Simulation summary

Q: What does r²SCAN+rVV10 give for Zn3SnSe5 (space group P6_3/mmc)?
A: The crystal density is 5.40 g/cc, the energy above the lowest-energy combination of other phases is 158 meV/atom, the cohesive energy E_c is 2.99 eV atom⁻¹ and the D(E_F) is 0.43 per eV per atom.

Task: estimate the r²SCAN+rVV10 result for NbVS3 (space group P-3c1).
Answer: crystal density 4.66 g/cc, cohesive energy E_c 5.55 eV atom⁻¹ and D(E_F) 0.018 per eV per atom

Task: estimate the r²SCAN+rVV10 result for SnTeS4 (space group P-3m1).
Answer: crystal density 4.35 g/cc, energy above the lowest-energy combination of other phases 51 meV/atom and cohesive energy E_c 3.26 eV atom⁻¹

Q: What does r²SCAN+rVV10 give for Cs2ErInBr2Cl4 (space group P4/mnc)?
A: The crystal density is 4.02 g/cc and the energy above the lowest-energy combination of other phases is 36 meV/atom.

Task: estimate the r²SCAN+rVV10 result for Hf2SnO5 (space group Pnma).
Answer: crystal density 8.88 g/cc, energy above the lowest-energy combination of other phases 77 meV/atom and cohesive energy E_c 7.07 eV atom⁻¹

Q: What does r²SCAN+U+rVV10 give for NiCo2SnO6 (space group C2/m)?
A: The crystal density is 6.17 g/cc, the energy above the lowest-energy combination of other phases is 93 meV/atom and the D(E_F) is 0.12 per eV per atom.

Q: What does r²SCAN give for K6Ag6BrF23 (space group Fmm2)?
A: The crystal density is 3.74 g/cc, the energy above the lowest-energy combination of other phases is 37 meV/atom and the cohesive energy E_c is 3.06 eV atom⁻¹.

Task: estimate the PBEsol result for NbNiAs (space group Pnma).
Answer: crystal density 9.04 g/cc, energy above the lowest-energy combination of other phases -31 meV/atom and D(E_F) 0.19 per eV per atom

Q: What does r²SCAN+rVV10 give for CdAl3Sb5 (space group P2/c)?
A: The crystal density is 4.80 g/cc, the energy above the lowest-energy combination of other phases is 50 meV/atom, the cohesive energy E_c is 3.08 eV atom⁻¹ and the D(E_F) is 0.03 per eV per atom.

Task: estimate the r²SCAN result for Hf2V (space group I4/mcm).
Answer: crystal density 11.10 g/cc, cohesive energy E_c 5.60 eV atom⁻¹ and D(E_F) 1.243 per eV per atom

Task: estimate the r²SCAN result for CuGaF6 (space group Fm-3m).
Answer: crystal density 3.89 g/cc and cohesive energy E_c 3.71 eV atom⁻¹

Q: What does r²SCAN give for SrC2 (space group P2/c)?
A: The crystal density is 3.62 g/cc, the energy above the lowest-energy combination of other phases is 58 meV/atom and the cohesive energy E_c is 5.76 eV atom⁻¹.
When SrC2 (I4/mmm) is measured, the density is 3.19 g/cm³ (pycnometry).

Q: What does r²SCAN give for TaAs2 (space group P2_1/c)?
A: The crystal density is 9.09 g/cc, the energy above the lowest-energy combination of other phases is 434 meV/atom, the cohesive energy E_c is 4.67 eV atom⁻¹ and the D(E_F) is 0.64 per eV per atom.
In the lab, TaAs2 (NbAs2 type, C2/m) shows a density of 10.34 g/cm³ (X-ray density, X-ray diffraction).

Q: What does r²SCAN+rVV10 give for RhO(OH) (space group R3m)?
A: The crystal density is 6.15 g/cc and the cohesive energy E_c is 4.46 eV atom⁻¹.

Q: What does r²SCAN give for Ba5Ru2O10 (space group P6_3/mmc)?
A: The crystal density is 6.31 g/cc, the energy above the lowest-energy combination of other phases is 9 meV/atom and the cohesive energy E_c is 5.36 eV atom⁻¹.

Q: What does r²SCAN give for BaAlSn3 (space group C2/m)?
A: The crystal density is 5.53 g/cc, the energy above the lowest-energy combination of other phases is 28 meV/atom, the cohesive energy E_c is 3.47 eV atom⁻¹ and the D(E_F) is 0.10 per eV per atom.